Simulation summary

Calculations on the vanadium–tellurium neutral-atom pair in isolation (lowest state found, E(AB) − E(A) − E(B)) with scalar-relativistic PBE0 (remark: not checked against measurements) yield an E_int at R = 2.2 Å of -2.640 eV.